Calculated properties

r²SCAN+D3(BJ) predicts that PdO2F5 in P1, No. 1 (under uniaxial strain of +1.2% in the [001] direction) has a unit-cell edge length a of 3.974 Å, a lattice parameter b of 4.754 Å, a cell parameter along the c axis of 6.255 Å, a calculated density of 3.948 g cm⁻³, a mean nearest-neighbour (NN) spacing of 1.730 Å and a shortest F nearest-neighbour distance of 1.899 Å. HSE06 hybrid DFT predicts that CsICl6 in R-3, No. 148 (-1.5% biaxial strain parallel to (0001)) has a unit-cell edge length a of 9.997 Å, a cell parameter along the c axis of 9.194 Å, a calculated density of 2.958 g cm⁻³, a mean nearest-neighbour (NN) spacing of 2.625 Å, a shortest Cl nearest-neighbour distance of 2.469 Å and a largest Cl–ligand distance in the first coordination shell of 2.469 Å. HSE06+D3 gives In3Al3Se2Te4 in Cm a unit-cell edge length a of 18.88 Å, a lattice parameter b of 4.053 Å, a cell parameter along the c axis of 10.59 Å, a calculated density of 4.671 g cm⁻³, a mean nearest-neighbour (NN) spacing of 2.628 Å and an angle between the a and c axes of the conventional cell of 106.3 deg. r2SCAN meta-GGA predicts that Cu3AgPb2Te6 in P1, No. 1 (under uniaxial strain of -1.5% in the [001] direction) has a unit-cell edge length a of 7.673 Å, a lattice parameter b of 7.658 Å, a cell parameter along the c axis of 7.606 Å, a calculated density of 6.644 g cm⁻³, a mean nearest-neighbour (NN) spacing of 2.638 Å and a shortest Te nearest-neighbour distance of 2.547 Å.